First-principles data

compound & method & remark & ΔE_rxn (species adsorbed separately) [eV] \\
\hline
decomposition of surface-bound CO to surface-bound carbon and oxygen atoms on aluminum/ruthenium-terminated RuAl(110) & optB88-vdW//rev-vdW-DF2 & not checked against measurements & 0.01 \\